First-principles data

| crystal | symmetry | system | functional | remark | result |
|---|---|---|---|---|---|
| ZnO | - | (Ag$_{Zn}$–Mg$_{Zn}$) defect complex, charge +1, spin 1, about C1 symmetry, nucleus: Mg with 4 O at 1.93 to 1.96 Å, part of the defect, 3.35 Å from the atom with the most spin | DD-PBE0 on HSE06 geometries | - | ²⁵Mg quadrupolar coupling constant C$_{Q}$ -2.89 MHz; spin density integrated over the atom's Voronoi cell -0.002 electrons |
| gaseous BHBr2 | - | name: dibromoborane | binary-encounter-Bethe (BEB) theory on Hartree-Fock orbitals with an ωB97M-V threshold | this method missed its lab check | maximum total electron ionization cross section σ$_{max}$ 9.78 Å² |
| ordered Hf$_{0.5}$Zr$_{0.5}$O$_{2}$ | Pc, no. 7 | (N$_{O}$–N$_{O}$) defect complex, polar orthorhombic phase, Hf and Zr in alternate (001) planes, charge +1, spin 1/2, on the O site with 1 Hf and 2 Zr at a mean 2.11 Å and the O site with 1 Hf and 2 Zr at a mean 2.11 Å, about C1 symmetry, nucleus: N with 1 N at 1.36 Å, 2 Zr at 2.19 to 2.20 Å and 2 Hf at 2.34 to 2.90 Å, part of the defect, 1.36 Å from the atom with the most spin | HSE06 | - | ¹⁴N isotropic hyperfine coupling constant 4.98 MHz; ¹⁴N anisotropic hyperfine constant b (A∥ = a + 2b) 14.9 MHz; C$_{Q}$(¹⁴N) -3.39 MHz; quadrupolar asymmetry parameter η$_{Q}$ 0.85; spin density integrated over the atom's Voronoi cell 0.292 electrons; s contribution to the site's PAW-sphere spin magnetisation 0.005 electrons |
| the reaction Ru(C6H6)(chd)* → Ru(chd)* + C6H6* on Ru(10-15) precovered with 5.9 NH per nm² | - | 1.69 nm² cell, chd: 1,3-cyclohexadiene | harmonic transition-state theory on r2SCAN+rVV10//rev-vdW-DF2 | the same calculation in rev-vdW-DF2 missed its lab check on clean surfaces' barriers; the layer rearranges into a higher form than its reference, and a lower one may exist; the search may have missed a lower arrangement of the layer; may be too fast, as any rise to the separated fragments isn't counted | log10 k$_{fwd}$ (s⁻¹) at 200 °C 9.5; log10 k$_{fwd}$ (s⁻¹) at 300 °C 10.2; log10 k$_{fwd}$ (s⁻¹) at 400 °C 10.7; log10 of the reactive sticking coefficient at 300 °C, neglecting site blocking by the layer 0.0 |
| a shorted capacitor of wurtzite Al0.67Sc0.33N (0001) between Ti-ended TiN(111) electrodes | - | 8 cation planes thick, ordered alloy with zigzag chains of the rarer cation, rock-salt TiN strained to fit the film, single domain, with In in place of all the outermost cations at its top interface, polarized toward the top interface, planes counted from the interface that the polarization points away from | r2SCAN+rVV10 | not checked against measurements; the electrode is strained by up to 5.6%; an interface reacted | polar cation–anion offset (out of plane, cation plane no. 1) 0.62 Å; polar cation–anion offset (out of plane, cation plane no. 2) 0.51 Å; polar cation–anion offset (out of plane, cation plane no. 3) 0.52 Å; polar cation–anion offset (out of plane, cation plane no. 4) 0.52 Å; polar cation–anion offset (out of plane, cation plane no. 5) 0.52 Å; polar cation–anion offset (out of plane, cation plane no. 6) 0.51 Å |
| alpha-Ga2O3 | R-3c | Ni on Ga's site, charge -1, 2 unpaired electrons, no free-carrier scattering, 1e20 defects/cm³, 300 K, relaxation-time approximation | PBEsol (partly with r2SCAN force constants) + T-matrix and Boltzmann transport | the same calculation in r2SCAN missed its lab check on dopants that give free carriers; the defect's scattering is probably a little low; leaves out scattering by the defect's spin or reorientation | phonon frequency f_50 at 50% of the accumulated κ$_{ph}$ 2.5 THz; MFP at the 50% point of the phonon thermal conductivity accumulation function 67 nm |
| gaseous TiCl3(hfac) | - | name: trichloro(hexafluoroacetylacetonato)titanium | ωB97X-D3(BJ) | - | Hirshfeld partial charge on titanium 0.46 e; algebraically smallest Hirshfeld charge of an individual chlorine atom -0.14 e; most positive Hirshfeld charge on a single Cl atom -0.12 e; Hirshfeld charge on the hfac ligand -0.07 e |
| wet-etch cleavage of the Si-O bond of Si(CH$_{2}$OH)(OH)$_{2}$-OSiH$_{3}$ by HF$_{2}$⁻ in water (cluster stand-in for a low-k film or silane monolayer) | - | plus 3 explicit H2O, etchant conc. 1 M, proceeding associatively | ωB97M-V/C-PCM//B3LYP-D4 | this method missed its lab check; the change with temperature is unreliable | log10(k$_{Eyring}$/s⁻¹) per bond at 80 °C with 1 mol/L etchant 5.3 |
| a-MgSiO$_{3}$ | - | reaction Mg-O + H2 → Mg-H + H-O of one molecule with one Mg-O bond, at one 1.91 Å bond picked for a low transition state, with the attacked Mg bonded to 5 O, and the leaving O to 1 Si and 2 Mg at angles of 88° and 170° to the bond, before the molecule comes | r2SCAN+rVV10 | a learned potential made the glass | net Bader charge of the magnesium atom under attack 1.72 e; Bader charge q(O) of the leaving atom -1.64 e |
| zincblende AlN containing substitutional Hf (2.08 at.%, cation basis) and C (2.08 at.%, anion basis) | - | σ = 0, single SQS configuration, Al$_{47}$HfCN$_{47}$ | r2SCAN+rVV10 | not checked against measurements | unit-cell dimension a 4.382 Å |
| hydroxylated (101) surface of α-cristobalite SiO$_{2}$, 4.9 OH nm⁻², all single silanols | - | reaction O-Mn(EtCp)* + H2O + H2O → O-Mn(OH)* + EtCpH + H2O (co-reactant's ligand exchange; following O-H* + Mn(EtCp)2 → O-Mn(EtCp)* + EtCpH; the grafted Mn is bonded to one O and one OH of the surface), surface supercell of 1.63 nm² | rev-vdW-DF2//r2SCAN+rVV10 | not checked against measurements | energy of co-adsorbing both molecules ahead of reaction (negative when bound) -1.56 eV; ΔE$_{rxn}$ from the separated reactants to the separated products 0.18 eV; ΔE$_{rxn}$ from the separated reactants to the adsorbed products, prior to desorption -1.52 eV; E$_{des}$ (both gaseous products together) 1.70 eV |
| Al on Si's site with added H near the interface of nitrided SiO2 on 4H-SiC(11-20) | - | 4H-SiC side, 2.1 Å from interface no. 1 | r²SCAN | one site in one model; a metastable level in HSE06; the passivant doesn't stay bonded at the defect; its depth differs with its charge; the same calculation in HSE06 missed its lab check | trap energy E$_{T}$ − E$_{V}$ for the -1/-2 transition, with E$_{V}$ of 4H-SiC 1.84 eV |